DFT results

compound & symmetry & method & remark & result \\
\hline
In$_{2}$CuAu$_{2}$Co & P3m1, No. 156 & PET-OMat-S (machine-learned potential) & - & C$_{11}$ 141.3 GPa; C$_{12}$ 87.40 GPa; C$_{13}$ 75.72 GPa; C$_{33}$ 111.3 GPa; C$_{44}$ 14.59 GPa \\
In$_{2}$YRbCl$_{6}$ & R3, No. 146 & SevenNet-l3i5 (machine-learned potential) & - & C$_{11}$ 9.97 GPa; C$_{12}$ 9.84 GPa; C$_{13}$ 1.51 GPa; C$_{33}$ 3.14 GPa; C$_{44}$ 3.39 GPa \\
Mg$_{3}$Au$_{4}$Co & I4/mmm, No. 139 & SevenNet-l3i5 (machine-learned potential) & - & C$_{11}$ 128.3 GPa; C$_{12}$ 53.48 GPa; C$_{13}$ 86.90 GPa; C$_{33}$ 90.73 GPa; C$_{44}$ 37.33 GPa \\
Cu$_{4}$Ag$_{5}$Ge$_{2}$Sb & P3m1, No. 156 & PET-OMat-S (machine-learned potential) & - & C$_{11}$ 96.44 GPa; C$_{12}$ 109.7 GPa; C$_{13}$ 62.87 GPa; C$_{33}$ 83.51 GPa; C$_{44}$ 2.80 GPa \\
Al$_{2}$B$_{2}$P$_{3}$Sb & P3m1, No. 156 & PET-OMAD-S (machine-learned potential) & doubtful: the cell is unstable against strain in DFT & C$_{11}$ 136.4 GPa; C$_{12}$ 47.97 GPa; C$_{13}$ 27.49 GPa; C$_{33}$ 128.6 GPa; C$_{44}$ -162.9 GPa \\
CsBrF$_{2}$ & R$\bar{3}$m, No. 166 & GGA-PBEsol & - & C$_{11}$ 18.92 GPa; C$_{12}$ 11.56 GPa; C$_{13}$ 10.85 GPa; C$_{33}$ 14.38 GPa; C$_{44}$ -0.76 GPa \\
Pd$_{2}$HfTe$_{3}$Se$_{3}$ & P3m1, No. 156 & MACE-MPA-0 (machine-learned potential) & - & C$_{11}$ 74.56 GPa; C$_{12}$ 24.10 GPa; C$_{13}$ 10.28 GPa; C$_{33}$ 17.42 GPa; C$_{44}$ -0.24 GPa \\
Sn$_{2}$Y$_{3}$Mg & P4/mmm, No. 123 & HSE & doubtful: the cell is unstable against strain in DFT & C$_{11}$ 28.65 GPa; C$_{12}$ 87.52 GPa; C$_{13}$ 48.71 GPa; C$_{33}$ 82.40 GPa; C$_{44}$ -22.51 GPa \\
Ga$_{2}$In & I4/mmm, No. 139 & SevenNet-l3i5 (machine-learned potential) & doubtful: it relaxed to a cell whose proportions differ from the given one's by over 8% & C$_{11}$ 37.41 GPa; C$_{12}$ 43.19 GPa; C$_{13}$ 38.73 GPa; C$_{33}$ 49.42 GPa; C$_{44}$ 2.46 GPa \\
Au$_{2}$NiPd$_{3}$ & P4/mmm, No. 123 & GGA-PBEsol & doubtful & C$_{11}$ 262.8 GPa \\
LuLaGeN2O2 & #156 & r²SCAN & doubtful: the cell is unstable against strain in DFT & C$_{11}$ 146.3 GPa; C$_{12}$ 77.99 GPa; C$_{13}$ 76.62 GPa; C$_{33}$ 233.1 GPa; C$_{44}$ -15.88 GPa \\
RhCuPt3 & I4mm & PET-OMat-S (machine-learned potential) & - & C$_{11}$ 204.7 GPa; C$_{12}$ 250.1 GPa; C$_{13}$ 164.6 GPa; C$_{33}$ 385.2 GPa; C$_{44}$ 90.14 GPa \\